DFT results

Calculations on the CH$_3$C(CH)NCHCHN adsorbate on the Al/Ni-terminated NiAl(110) facet with rev-vdW-DF2 yield a net Bader charge on the adsorbate of -2.24 e, a work function change on adsorption (one adsorbate per 0.94 nm²) of -1.06 eV and a highest harmonic wavenumber of the adsorbate of 3096 cm-1. Calculations on an ordered monolayer of the alkene C10H20 (Si-H* + R-CH=CH2 → Si-CH2CH2R*, R = octyl) on (111) face of Si with one Si–H bond per top-layer atom (Γ = 3.91 molecules nm⁻², 2/cell) with rev-vdW-DF2 (remark: this kind of calculation missed its lab check; such tilts were far too large) yield a mean tilt of the tails from the surface normal of 49 degrees.